formula & symmetry & case & functional & shortest F-Mo distance [Å] & shortest F-C distance [Å] & distance of F from the nearest ideal Mo site [Å] \\
\hline
dimolybdenum carbide & #60 & F at an interstitial site (F_i), most favorable position, F surrounded by 3 Mo and 1 C atoms & r2SCAN & 2.01 & 2.59 & 1.43 \\